When the Ti2AlC(0001)/molybdenum trioxide (100) interface is calculated with r²SCAN+rVV10 (remark: this method failed a lab check: work of separation), the work of separation is 4.98 J/m².

We ran r²SCAN+rVV10 on Pm-3m TmIn3(111) on P63mc GaN(0001)A (remark: this method failed a lab check: work of separation) and found that its work of separation is 3.41 J/m².

We ran HSE06 + SOC on a gallium arsenide/SiGe (87.5% Ge) heterostructure, coherently strained to (110)-oriented GaAs (remark: this method failed a lab check: barrier for electrons) and found that its electron barrier from the first layer into the second is -0.0382 eV.

We ran r²SCAN+rVV10 with HSE06 band edges on magnesium sulfide (100)/dicalcium silicide (001) and found that its valence offset (film less substrate) is -2.80 eV and its conduction offset (film less substrate) is 0.354 eV.

We ran r²SCAN with HSE06 band edges on germanium(110) covered by calcium and found that its electron barrier is 0.561 eV and its hole barrier is 0.0918 eV.

We ran HSE06 + SOC on a GeSn (6.25% Sn)/AlGaAs (43.75% Al) heterostructure, coherently strained to (110)-oriented GaAs (remark: this method failed a lab check: barrier for electrons) and found that its electron barrier from the first layer into the second is 0.418 eV.

We ran r²SCAN+rVV10 on the platinum(100)/Ir2Si(100) interface and found that its work of separation is 4.76 J/m², its shortest distance across is 2.44 Å and its contact potential is 1.24 eV.

We ran r²SCAN+rVV10 with HSE06 band edges on Fm-3m PbSe(100) on I4/mmm Ba2HfS4(001) and found that its valence offset (film less substrate) is 1.23 eV and its conduction offset (film less substrate) is -0.0815 eV.

When a Cd0.25Mg0.75S0.8125Se0.1875/gallium arsenide heterostructure, coherently strained to (110)-oriented Ge is calculated with HSE06 + SOC, the hole barrier from the first layer into the second is -1.99 eV, the computed first layer's gap is 3.46 eV and the computed second layer's gap is 1.31 eV.

When an indium arsenide/InAlSb (25% In) heterostructure, coherently strained to (001)-oriented AlAs0.25Sb0.75 is calculated with HSE06 + SOC, the electron barrier from the first layer into the second is 1.29 eV, the hole barrier from the first layer into the second is -0.443 eV, the computed first layer's gap is 0.307 eV and the computed second layer's gap is 1.15 eV.

When Sc2TiV5Mo4B8C4 (Cmmm) is calculated with DFT (r2SCAN), the volume is 10.2 Å³ per atom.

When the Nb2AlC(0001)/hexagonal gallium nitride (11-20) interface, coincidence cell 4 is calculated with r²SCAN+rVV10, the shortest distance across is 2.15 Å and the interface dipole is 0.574 eV.

We ran r²SCAN+rVV10 on the silver(110)/cesium bromide (110) interface, coincidence cell 2 (remark: this method failed a lab check: work of separation) and found that its work of separation is 0.443 J/m².

When zinc selenide (110)/Ge2ON2(110) is calculated with r²SCAN+rVV10 with HSE06 band edges, the valence offset (film less substrate) is 1.10 eV and the conduction offset (film less substrate) is -1.02 eV.

We ran r²SCAN+rVV10 on Fm-3m Al(111) on Pm-3m HoTl(110) and found that its work of separation is 1.81 J/m², its shortest distance across is 2.82 Å and its contact potential is 0.303 eV.

When a vertical In2Se3-tet/gallium(II) sulfide heterostructure of monolayers is calculated with HSE06 with r²SCAN's spin-orbit shift, the computed lower sheet's gap is 3.30 eV and the computed upper sheet's gap is 1.50 eV.

When ZrNb3Re4 (Im-3m) is calculated with DFT (r2SCAN), the bulk modulus is 258 GPa.

When weberite-type Y3TaO7 (C222_1) is calculated with DFT (r2SCAN), the work of adhesion to Ag(111) by r2SCAN is 0.31 J/m².

We ran r²SCAN+rVV10 with HSE06 band edges on strontium fluoride (111)/RbYS2(0001) and found that its valence offset (film less substrate) is -6.77 eV and its conduction offset (film less substrate) is -0.921 eV.

We ran DFT (r2SCAN) on trigonal V6C5 and found that its bulk modulus is 250 GPa.

When R3c LiTaO3(11-20) on P42/mnm MnO2(100) is calculated with r²SCAN+rVV10, the work of separation is 2.99 J/m², the shortest distance across is 1.88 Å and the interface dipole is -1.47 eV.

We ran r²SCAN+rVV10 on the barium zirconate (100)/barium calcium tungstate (110) interface and found that its work of separation is 2.71 J/m², its shortest distance across is 1.99 Å and its interface dipole is 1.46 eV.

When magnesium bromide (0001)/AgScO2(01-12) is calculated with r²SCAN+rVV10 with HSE06 band edges, the valence offset (film less substrate) is -2.06 eV and the conduction offset (film less substrate) is -0.126 eV.

When the aluminum(110)/tin(IV) fluoride (001) interface, coincidence cell 2 is calculated with r²SCAN+rVV10 (remark: this method failed a lab check: work of separation), the work of separation is 2.03 J/m².

We ran HSE06 + SOC on a ZnCdTe (6.25% Zn)/CdMgTe (12.5% Cd) heterostructure, coherently strained to (001)-oriented CdTe and found that its electron barrier from the first layer into the second is 0.786 eV, its hole barrier from the first layer into the second is 0.586 eV, its computed first layer's gap is 1.27 eV and its computed second layer's gap is 2.64 eV.

We ran DFT (r2SCAN) on LuMo2SiC (Cmcm) and found that its volume is 15.6 Å³ per atom.

When an InGaAs (56.25% In)/GaAsSb (37.5% Sb) heterostructure, coherently strained to (001)-oriented InP is calculated with HSE06 + SOC, the electron barrier from the first layer into the second is 0.378 eV, the hole barrier from the first layer into the second is -0.342 eV, the computed first layer's gap is 0.601 eV and the computed second layer's gap is 0.637 eV.

When TaSi2 on BeTe(001) is calculated with DFT (r2SCAN), the interface energy is 1.69 J/m².

We ran r²SCAN+rVV10 on the rubidium selenide (110)/copper gallium sulfide (101) interface and found that its work of separation is 0.846 J/m², its shortest distance across is 2.34 Å and its interface dipole is -2.36 eV.

When the tricalcium tungstate (010)/copper indium sulfide (110) interface is calculated with r²SCAN+rVV10, the work of separation is 1.09 J/m², the shortest distance across is 1.98 Å and the interface dipole is -0.910 eV.

When P-6m2 WN(10-12) on Pm-3m SrTiO3(100) is calculated with r²SCAN+rVV10 with HSE06 band edges (remark: this method failed a lab check: a barrier's change between two metals on one substrate), the electron barrier is 0.362 eV and the hole barrier is 2.97 eV.

When Fm-3m MgO(100) on F-43m LuNiSb(110) is calculated with r²SCAN+rVV10 with HSE06 band edges, the valence offset (film less substrate) is -4.11 eV and the conduction offset (film less substrate) is 2.23 eV.